Calculated properties

1. InGaZnO4 (amorphous, low density, 5.24 g/cm³), O atom (bonded to 2 In and 2 Zn at 1.96 to 2.21 Å), pristine, quenched model 2: LAK on r2SCAN geometries (remark: such values missed their lab check; a learned potential made the glass) ¹⁷O quadrupolar coupling constant C_Q -1.63 MHz